According to HSE06 on r²SCAN+rVV10 geometries, an anatase-phase TiO2/GeO2 superlattice with (001) interfaces (fully relaxed I-4m2 cell, repeat of 1 + 1 cation layers) (remark: not checked against measurements) has a calculated band gap of 4.06 eV.
According to r²SCAN ΔSCF on HSE06 geometries, an O atom (bonded to 2 Ga at 1.88 to 1.98 Å and 1 Zn at 1.97 Å; 2.9 Å from the defect's centre; 2.6 Å into the amorphous InGaZnO4 from the interface) at a Ga vacancy with added 2 H (charge -1; 2.0 Å into the amorphous InGaZnO4 from the interface) in a stack of a-Al2O3/a-InGaZnO4 stack (remark: atoms' shifts narrowly missed their lab check; one small model of the interface; includes a wider rearrangement of the stack; a lower structure may be missing) has a core-level O 1s binding-energy shift (relative to the mean line inside the amorphous InGaZnO4 without the defect) of -0.44 eV.
According to LC-ωPBE-D3(BJ)/SMD//B3LYP-D4, the aqueous cleavage of the Si-N bond of SiF3-NH2 (a cluster model of silicon nitride) by acid hydrolysis with H3O⁺ (3 further explicit waters, etchant at 1 mol/L, associative path) (remark: this method missed its lab check; probably too high, as the hydronium must stay beside the bond) has a Gibbs energy of the reactant complex relative to the separated reactants (25 °C) of 40.5 kJ/mol, a Gibbs energy of the first transition state relative to the separated reactants (Si-O forms and H transfer, 25 °C) of 57.3 kJ/mol, a Gibbs energy of the first intermediate relative to the separated reactants (adduct, 25 °C) of 37.9 kJ/mol, a Gibbs energy of the second intermediate relative to the separated reactants (adduct, 25 °C) of -14.9 kJ/mol, a Gibbs energy of the third intermediate relative to the separated reactants (adduct, 25 °C) of -28.8 kJ/mol and a Gibbs energy of the fourth transition state relative to the separated reactants (Si-N breaks and 3 H transfers, 25 °C) of 25.8 kJ/mol.
At the r²SCAN+rVV10//rev-vdW-DF2 level, Si2H6 adsorbed on Rh(111) precovered with 1.9 acac per nm² (1.57 nm² cell, acac: acetylacetonate) (remark: the same calculation in rev-vdW-DF2 missed its lab check on clean surfaces; an adsorbed state may be short-lived; only a state on top of the layer, and a chemisorbed one may have been missed; it may split as it lands; the slab's lower magnetic state isn't used) shows an adsorption energy (negative if bound) of -0.30 eV.
At the r²SCAN with HSE06 band edges level, interstitial Mo in wurtzite BeO [P63mc] (remark: a lower state may be missing; less sure for a partly filled d or f shell; an unsure finite-size correction; the carriers may be the host's own; a charge may not be stable; the host's gap may be too narrow; the guest may have taken a host atom's site) shows a transition level above valence band (+5/+4) of 0.76 eV and a transition level below conduction band (+5/+4) of 8.81 eV.
At the a collision-limit estimate on PBE0-D3(BJ) level, the gas-phase reaction InF3(NHMe2) → InF3 + HNMe2 (remark: not checked against measurements) shows a log10 of an upper bound on the high-pressure rate constant in s⁻¹ (200 °C) of 0.8, a log10 of an upper bound on the high-pressure rate constant in s⁻¹ (300 °C) of 3.8 and a log10 of an upper bound on the high-pressure rate constant in s⁻¹ (400 °C) of 5.9.
At the one-shot HSE06 on r²SCAN+rVV10 orbitals and geometries level, a free-standing (001) film of 6 cation layers cut from polar orthorhombic (Pca21) Hf0.5Zr0.5O2 (polar axis c, Hf and Zr in alternate planes, with 2 H2O taken up on each face per 26 Å² cell, faces named by its polarization as cut) (remark: not checked against measurements) shows an energy of the crystal that it was cut from relative to the bulk monoclinic (P21/c) phase of 66.7 meV per cation.
At the LAK level, β-MoGe2 (r2SCAN-optimized geometry) shows a ballistic conductance per area (across the (001) plane) of 0.0902 ×10¹⁵ S/m², a ballistic conductance per area (across the (100) plane) of 0.0914 ×10¹⁵ S/m², a ballistic conductance per area (across the (110) plane) of 0.0959 ×10¹⁵ S/m², a ballistic conductance per area (across the (101) plane) of 0.103 ×10¹⁵ S/m² and a ballistic conductance per area (across the (111) plane) of 0.100 ×10¹⁵ S/m².
According to r²SCAN+rVV10, the etch step (*O)3SiH + HF(g) + HF(g) → (*O)3SiF + HF(g) + H2(g) (HF replacing H, with a second HF as the proton's relay) on α-cristobalite SiO2(101) with 4.9 Si-H per nm² (cell area 1.63 nm²) has a length of the new Si-F bond in the product of 1.58 Å.
According to HSE06 ΔSCF on r²SCAN geometries, a Te atom occupying an O lattice site in c-In2O3 (charge 0, atom: O with 4 In at 2.07 to 2.25 Å, 4.4 Å from the defect) (remark: such values missed their lab check) has a core-level O 1s binding-energy shift (relative to the perfect crystal) of 0.41 eV.
At the LAK on r²SCAN geometries level, an In atom (bonded to 5 O at 2.03 to 2.34 Å) in amorphous In-Ga-Zn oxide (In:Ga:Zn = 3:2:1) (defect-free, quenched sample 1) (remark: such values missed their lab check, which had only other elements; a learned potential made the glass) shows a quadrupole coupling C_Q of ¹¹⁵In of 177 MHz.
At the HSE06//r²SCAN+rVV10 level, the removal of one surface atom as InBr3(g) on HBr-adsorbed a-InGaZnO4 (12.0 HBr/nm², initially bare surface) (1.16 nm² supercell) (remark: not checked against measurements; a rebuilt layer, which a real surface needn't reach; an upper bound; one patch of a glass that a learned potential made) shows a removal energy (at the easiest site found, with any ligands taken from the surface) of 1.67 eV.
At the transition-state theory on optB88-vdW//r²SCAN+rVV10 level, the reaction C4H7O* + H2 → butanal + H* at a full inhibitor layer of butanal (bound by butanal → C4H7O* + ½ H2; 4.0 per nm²) on clean W(110) (supercell area 1.48 nm², p_gas = 10 Pa) (remark: r2SCAN+rVV10 missed its lab check on layers' densities and losses; a lower path may exist; the loss may only thin the layer; the saddle may be that of another motion) shows a log10 of the net rate per site in s⁻¹, ignoring competing reactions (150 °C) of -11.1, a log10 of the net rate per site in s⁻¹, ignoring competing reactions (250 °C) of -8.3, a log10 of the net rate per site in s⁻¹, ignoring competing reactions (350 °C) of -6.5 and a log10 of the net rate per site in s⁻¹, ignoring competing reactions (450 °C) of -5.1.
At the r²SCAN level, an O atom (bonded to 1 In and 3 Zn; 3.12 Å from the defect) at interstitial H (charge -1; as a hydroxyl; nearest metals Zn at 2.5 Å, Zn at 2.5 Å, Zn at 2.6 Å, In at 2.6 Å and In at 2.6 Å) in amorphous InZnO_x (In/Zn = 1/1) (remark: not checked against measurements; a learned potential made the glass; metals trap two of the electrons, and in HSE06 such forms are almost never as stable as charge +1; without the cell's charged background, about 0.2 eV higher per unit of positive charge; with the core hole its sign may differ) shows an initial-state O 1s binding-energy shift (relative to its element's mean in the defect-free film) of 0.81 eV and an initial-state O 1s binding-energy shift (relative to the same atom without the defect) of 0.42 eV.
According to ωB97M-V/SMD//B3LYP-D4 with no outer waters, the aqueous conversion of [Zr(C3H6NO2)(OH)3(H2O)] (distorted octahedral, singlet, ligand bound by 1 amine N and 1 carboxyl O) to [Zr(C3H6NO2)(OH)3(H2O)2] (pentagonal bipyramidal, singlet, ligand bound by 1 amine N and 1 carboxyl O) (balanced by liquid water; ligand, in any protonation state: L-alaninate) (remark: not checked against measurements) has a standard Gibbs energy change at 25 °C of 22.2 kJ/mol.
According to r²SCAN+rVV10, the band of the rock of SiH3 bonded to Ge (2 modes per cell) at the reacting site before the step SiH3* → SiH* + H2(g) (at two bonded surface atoms (Ge-SiH3 and Ge-H)) on otherwise hydrogen-terminated Ge(110) surface (1.4 nm² surface cell) has a harmonic wavenumber (intensity-weighted mean) of 496 cm-1 and a harmonic wavenumber with D in place of H of 370 cm-1.